- non-crystalline InGaZnO₄, Zn atom (bonded to 4 O; to 5 O without the defect; 2.32 Å from the defect) at an O vacancy (charge +2; the missing O was bonded to 3 In and 1 Zn; nearest metals In at 2.2 Å, Zn at 2.3 Å, In at 2.4 Å, In at 2.6 Å and Ga at 3.1 Å): LAK on r2SCAN geometries (remark: such values missed their lab check; a learned potential made the glass) QCC C_Q for Zn-67 -20.1 MHz